At the MACE-MPA-0 (machine-learned potential) level, MgSb2O6 [P-421m] (remark: without LO-TO splitting) shows a highest Γ-point phonon frequency of 765 cm-1.